Compound  Space group  System  Theory  Remark  Calculated maximum gap around the Fermi energy [eV]  Calculated E_gap (HOMO-LUMO) [eV]
ordered WSe₀.₂₅Te₁.₇₅  Pm, No. 6  Cr_W (site 3 of 4), 25% Cr  HSE03  doubtful  0.495  0.495